DFT results

α-cristobalite SiO2(101) with 4.9 single silanols per nm², band of the wag of CH2 bonded to C and Si (mixed with the rock of CH3 bonded to C; one mode per cell) at the reacting site after the step O-H* + Si(nPr)Cl3 → O-Si(nPr)Cl2* + HCl, 1.6 nm² cell by GGA-PBEsol (remark: such values missed their lab check in r2SCAN+rVV10; the product may have lower forms) => harmonic normal-mode frequency 1169 1/cm